PBE0-1/3 predicts that SiGe (P63mc) has a lowest optical phonon frequency at Γ (imaginary shown as negative) of 70.23 1/cm.
r2SCAN+D3(BJ) gives FeS (P4/nmm) a lowest optical phonon frequency at Γ (imaginary shown as negative) of 262.3 1/cm.
hybrid DFT (HSE06) predicts that Rb₃Al₂GaBi₃H₃ (R3) (uniaxial strain ∥ [11̄00]: +1%) has a lowest optical phonon frequency at Γ (imaginary shown as negative) of 45.53 1/cm.
hybrid DFT (HSE06) gives γ-CsPbI₃ (Pnma) (uniaxial strain ∥ [100]: -2.4%) a lowest optical phonon frequency at Γ (imaginary shown as negative) of 14.96 1/cm.
hybrid DFT (HSE06) predicts that TiPtAl₅ (P4/mmm) has a lowest optical phonon frequency at Γ (imaginary shown as negative) of 126.0 1/cm.
DFT (PBEsol) gives BaMn₂BiAs (I4mm) (remark: not the ground state) a lowest optical phonon frequency at Γ (imaginary shown as negative) of 75.75 1/cm.
HISS gives Sr₃SSe₂ (P3̄m1) (uniaxial strain ∥ [11̄00]: +1%) a lowest optical phonon frequency at Γ (imaginary shown as negative) of 78.95 1/cm.
DFT (PBEsol) gives Mg2Cd4S3Se3 (P3m1) (at 4.5 GPa) a lowest optical phonon frequency at Γ (imaginary shown as negative) of 19.13 1/cm.
rVV10 predicts that TiSnSe₄ (C2/m) ((100) biaxial strain, ε = -1.2%) has a lowest optical phonon frequency at Γ (imaginary shown as negative) of 32.16 1/cm.
DFT (PBEsol) gives Hf₃Fe₂Ni (P4/mmm) (ε = +3% along [100], all other strain components zero) a lowest optical phonon frequency at Γ (imaginary shown as negative) of 58.14 1/cm.
hybrid DFT (HSE06) gives Hf2GeN (P63/mmc) (+2.4% biaxial strain in the (0001) plane, other dimensions held) a lowest optical phonon frequency at Γ (imaginary shown as negative) of 60.60 1/cm.
PET-OMAD-S (machine-learned potential) predicts that YRh4CuGa2 (P4/mmm) has a lowest optical phonon frequency at Γ (imaginary shown as negative) of 92.96 1/cm.
DFT (PBEsol) predicts that YAuAgAl (F4̄3m) has a lowest optical phonon frequency at Γ (imaginary shown as negative) of 77.90 1/cm.
DFT (r2SCAN) gives BaSrCa₂P₂O (I4mm) (ε = +1% along [001], all other strain components zero) a lowest optical phonon frequency at Γ (imaginary shown as negative) of 81.44 1/cm.
DFT (PBEsol) predicts that TiAg (Pmma) (+2.4% equibiaxial strain in (010), other strain components zero) has a lowest optical phonon frequency at Γ (imaginary shown as negative) of 79.17 1/cm.
DFT (PBEsol) predicts that FrScSe2 (P63/mmc) has a lowest optical phonon frequency at Γ (imaginary shown as negative) of 36.46 1/cm, an average high-frequency dielectric constant of 7.224, a directionally averaged long-wavelength refractive index of 2.688 and an extraordinary minus ordinary refractive index of -0.209.
DFT (r2SCAN) predicts that NaRb₂TlF₆ (R3̄) (-2.25% equibiaxial strain in (0001), other strain components zero) has a lowest optical phonon frequency at Γ (imaginary shown as negative) of -32.46 1/cm, an average high-frequency dielectric constant of 2.228, a directionally averaged long-wavelength refractive index of 1.493 and an extraordinary minus ordinary refractive index of 0.000.
DFT (r2SCAN) gives ordered HgSn₀.₅Si₀.₅Sb₂ (I4̄) a lowest optical phonon frequency at Γ (imaginary shown as negative) of 20.96 1/cm.
DFT (r2SCAN) gives ordered FrNa₃Te₁.₅Se₀.₅ (Fmm2) a lowest optical phonon frequency at Γ (imaginary shown as negative) of 28.15 1/cm, an average high-frequency dielectric constant of 3.920 and a directionally averaged long-wavelength refractive index of 1.980.
DFT (PBEsol) predicts that YLuAl₆ (P6̄m2) has a lowest optical phonon frequency at Γ (imaginary shown as negative) of 107.8 1/cm, an ab-plane electron-phonon resistivity at 300 K of 23.95 μΩ-cm, a c-axis resistivity due to electron-phonon scattering at 300 K of 12.86 μΩ-cm, an EPC constant λ of 0.313 and an electronic mean free path at T = 300 K of 9.604 nm.
PET-OMat-S (machine-learned potential) gives ordered GaP₀.₁₂₅As₀.₇₅Sb₀.₁₂₅ (R3m) a lowest optical phonon frequency at Γ (imaginary shown as negative) of 28.91 1/cm, a κ_l,avg (300 K) of 14.46 W/m·K, a 300 K lattice thermal conductivity (LTC) transverse to the c axis of 16.59 W/m·K, a c-axis component of the lattice thermal conductivity tensor at 300 K of 10.19 W/m·K and an average lattice thermal conductivity of the isotopically pure crystal at 300 K of 14.69 W/m·K.
DFT (PBEsol) predicts that IrAgCu3 (Cm) (+1.2% biaxial strain in the (001) plane) has a lowest optical phonon frequency at Γ (imaginary shown as negative) of 52.78 1/cm.
DFT (r2SCAN) predicts that ordered In₀.₅Al₀.₅P₀.₅Sb₀.₅ (Pmc2₁) has a lowest optical phonon frequency at Γ (imaginary shown as negative) of 37.48 1/cm, a κ_l,avg (300 K) of 17.83 W/m·K and an average lattice thermal conductivity of the isotopically pure crystal at 300 K of 17.96 W/m·K.
vdW-DF2 predicts that B19 MoIr has a lowest optical phonon frequency at Γ (imaginary shown as negative) of 83.53 1/cm.